DFT results

| Crystal | Symmetry | Case | Theory | Remark | Result | measured |
|---|---|---|---|---|---|---|
| Ca–P pair defect (host: Al<sub>2</sub>Ga<sub>17</sub>In<sub>17</sub>N<sub>36</sub>, thickness: 8 nm) | - | - | HSE06 with charge correction, with the valence edge from PBE+U shifted to HSE06 | - | defect level position above E<sub>v</sub> 0.8401 eV | - |
| LaRuGe | P4/nmm | (001) surface | r²SCAN+rVV10 | - | γ<sub>surf</sub> 0.58 J m-2 | - |
| Sc<sub>2</sub>Rh<sub>5</sub>B<sub>2</sub>Te | P4/mbm | - | PBEsol | - | mass per unit volume 9.09 g/cm^3; electronic density of states at the Fermi level N(E<sub>F</sub>) 0.53 per eV per atom | - |
| SrPd<sub>2</sub>Si<sub>2</sub> | I4/mmm | - | r²SCAN+rVV10 | - | mean atomic volume 18.3 A^3/atom | - |
| LiSr2Cu3Se4 | Pmc21 | - | HSE06 | - | computed VBM–CBM gap 1.92 eV | - |
| ThBrF<sub>3</sub> | Pnma | - | an optimally tuned hybrid with spin-orbit coupling | - | computed VBM–CBM gap 7.14 eV | - |
| La<sub>2</sub>ScInO<sub>6</sub> | R3 | - | r2SCAN | - | E<sub>form</sub> -3.29 eV per atom | - |
| BaAs<sub>4</sub>O<sub>6</sub>Te | P6/mmm | - | vdW-DF3-opt2 | - | net magnetization 0.00 μB/atom | - |
| (0001)-oriented Sr<sub>2</sub>SF<sub>2</sub> surface | P-3m1 | - | r2SCAN | - | γ<sub>surf</sub> 0.46 J m-2 | - |
| (1 1 0)-oriented half-Heusler LiAlSi surface | - | - | r²SCAN+rVV10 | - | γ<sub>surf</sub> 1.04 J m-2 | - |
| PrMg<sub>12</sub> | I4/mmm | - | r2SCAN | 4f moments left out | net magnetization 0.00 μB/atom | - |
| BaMg2(SO4)3 | R-3c | - | r2SCAN | - | net magnetization 0.00 μB/atom | - |
| Sr<sub>3</sub>Sc<sub>2</sub>O<sub>6</sub> | I4/mmm | - | r2SCAN | - | mean atomic volume 15.0 A^3/atom | - |
| Zn/Si(110) contact with its 2-plane ZnS interlayer capped by P on the Zn side | - | - | PBEsol | - | base-10 logarithm of the density of mid-gap states 13.40 per eV and cm²; W<sub>sep</sub> 1.16 J m-2 | - |
| SrAgGe | P63/mmc | (10-12) surface | PBE | - | WF 3.67 eV | - |
| β-SrBr2 | Fm-3m | - | r2SCAN | - | net magnetization 0.00 μB/atom | - |
| CuI, doped with 10^19.5 cm⁻³ Li, grown at 350 °C with anion share 0.8 | - | - | VASP (PBEsol with hybrid band edges) | - | log10 of the hole concentration in cm⁻³ 19.21; acceptor level above the valence band maximum 0.150 eV | - |
| NiAs-type magnesium telluride | - | - | r²SCAN+rVV10 | - | E<sub>form</sub> -1.01 eV per atom | MgTe (wurtzite (B4), P63mc): formation enthalpy -208 kJ/mol (298 K) |
| YPt2Sn2 | P-3m1 | - | r2SCAN | - | mass per unit volume 10.49 g/cm^3; ΔE vs. competing phases 108 meV per atom; cohesive energy 5.24 eV per atom; electronic density of states at the Fermi level N(E<sub>F</sub>) 0.52 per eV per atom | - |
| boron-doped silicon grown at 900 °C with a dopant concentration of 10^18.5 cm⁻³ | - | - | Our DFT code (r²SCAN) | - | log10 of the hole concentration in cm⁻³ 18.50; acceptor level above the valence band maximum 0.0274 eV; chemical potential excess over saturation -0.326 eV | - |
| NV⁻ colour centre in diamond with one back-position Si atom, 0.5% carbon-13 and 10% silicon-29 | - | - | r²SCAN hyperfine tensors | - | nuclear spin memories per defect 0.290 | - |
| trigonal K<sub>1.5</sub>Na<sub>0.5</sub>SeO<sub>4</sub> | - | - | r2SCAN | - | ε<sub>STH</sub> − ε<sub>VBM</sub> 3.21 eV; self-trapping energy E<sub>ST</sub> of a hole 1.16 eV | - |
| PdCuZn<sub>2</sub> | Pmmn | - | r2SCAN | - | mean atomic volume 13.3 A^3/atom | - |
| MgCdSiSe<sub>4</sub> | I-4 | - | a fit to the RPA's screening (on r²SCAN's bands) | - | inverse screening length μ 1.19 Å⁻¹ | - |
| Rb2BaCdF6 | P21 | - | r2SCAN | - | computed smallest direct gap 5.60 eV | - |
| SmTh<sub>2</sub>Al<sub>6</sub> | P6/mmm | - | r2SCAN | 4f moments left out | net magnetization 0.00 μB/atom | - |
| GaAlS<sub>3</sub> | P-3m1 | - | r²SCAN+D4 | - | E<sub>form</sub> -0.95 eV per atom | - |
| Si: the Si(001) surface with 2 O and 4 H added, and 2 Si removed, structure 32ce5d | - | - | Our DFT code (PBEsol) | - | energy referenced to the starting point 0.51 eV | - |
| CaTbAl4 | P-3m1 | - | BEEF-vdW | - | mean atomic volume 20.8 A^3/atom | - |
| parascandolaite (potassium magnesium trifluoride) | - | - | r2SCAN | - | self-trapping energy E<sub>ST</sub> of a hole 1.33 eV; ε<sub>STH</sub> − ε<sub>VBM</sub> 4.05 eV | - |
| NaInGeO<sub>4</sub> | Pnma | - | HSE06 | - | computed VBM–CBM gap 4.12 eV | - |
| tetragonal barium peroxide | - | - | r²SCAN+rVV10 | - | E<sub>form</sub> -2.17 eV per atom | formation enthalpy -628 kJ/mol |